Calculated properties

* Ag₂CdVTe₄ (I4̄2m, tetragonal), uniaxial strain ε = -0.5% along [001]: LDA magnetic moment 0.12 μB per atom
* Rb₂CaCl₂I₂ (I4/mmm, tetragonal), (001) plane strained biaxially by +2%, remaining dimensions unchanged: HSE06 calculated smallest direct gap 5.079 eV
* AgInZrTe₃ (P2₁/m, monoclinic): r²SCAN mean distance from Te to its 3 nearest neighbours 2.903 Å
* C15 NbCr₂ (Fd3̄m, cubic), (001) plane strained biaxially by +0.5%: PBEsol density of states within about 0.2 eV of the Fermi level 1.162 states/eV per atom, energy relative to the unstrained cell 0.544 meV/atom, mean in-plane stress, positive in tension 1.280 GPa
* Ba₂Cu₃S₅ (Cmmm, orthorhombic), (001) plane strained biaxially by +3%: PET-MAD-S 1.6 (machine-learned potential) volume 24.9 Å³ per atom
* AgAlTe2 (I-42d), +0.8% uniaxial strain along [110]: PET-OMAD-S (machine-learned potential) energy relative to the unstrained cell 0.241 meV/atom, uniaxial stress, positive in tension 0.332 GPa
* Pt₃Au₂ (P3̄m1, trigonal): RPA@r²SCAN formation energy 0.04 eV per atom
* ordered Pt₄PdZn₀.₅Hg₀.₅ (I4/mmm, tetragonal): r²SCAN volume 15.4 Å³ per atom
* SiO2 (I-42d), +2% uniaxial strain along [110]: r²SCAN static dielectric constant 3.7; vs experiment: unstrained SiO2 (amorphous, fused quartz): static permittivity = 3.9 (at 1 MHz)
* LaRh₂PtB (P4/mmm, tetragonal), using the YRh₂PtB cell parameters: PBEsol+U density of states within about 0.2 eV of the Fermi level 0.163 states/eV per atom
* ordered Sc₀.₅Ga₀.₂₅Al₀.₂₅N (I4̄, tetragonal): HSE06 calculated smallest direct gap 4.174 eV
* Au₂HgSnSeTe₃ (Cm, monoclinic): r²SCAN volume 31.6 Å³ per atom
* calcium orthovanadate (Ca₃V₂O₈) (C2/m, monoclinic): r²SCAN lowest optical phonon at the zone centre (negative if imaginary) -57.09 cm⁻¹, mean electronic relative permittivity 3.686, long-wavelength refractive index (mean over directions) 1.920; vs experiment: Ca3V2O8 (R3c): refractive index = 1.89 (single crystal, about 2% Nd)
* Al₂BAs₃ (I4̄m2, tetragonal), using the Al₂BP₃ cell parameters: LDA calculated smallest direct gap 0.604 eV
* MoNi₃ (P6₃/mmc, hexagonal): SevenNet-0 (machine-learned potential) formation energy -0.14 eV per atom
* CuSbS (C2/m, monoclinic), under an applied pressure of 3 GPa: WC calculated band gap 0.00 eV
* CdYZn₄ (P6/mmm, hexagonal): r²SCAN volume 18.2 Å³ per atom
* Sr₂Au (Fm3̄m, cubic): PBEsol formation energy -0.47 eV per atom
* In4GaP2Sb3 (R3m): PET-OMAD-S (machine-learned potential) volume 29.5 Å³ per atom
* Sr₃GeN₃ (R3̄, rhombohedral): HSE06 calculated smallest direct gap 1.190 eV, hole mass (harmonic mean over directions) 0.890 m_e
* PbSbO₂F (P2₁/m, monoclinic): rVV10 calculated smallest direct gap 2.752 eV
* Ge₂Sn₄Se₅Te (P3m1, trigonal): SevenNet-l3i5 (machine-learned potential) (remark: without LO-TO splitting) highest zone-center phonon 176 cm⁻¹
* InGa5P6 (P3m1): PET-OMat-S+D3(BJ) (machine-learned potential) bulk modulus 77 GPa
* ordered Al₀.₅In₀.₅GaNAs (Pm, monoclinic), (001) plane strained biaxially by +4.5%: r²SCAN volume 18.3 Å³ per atom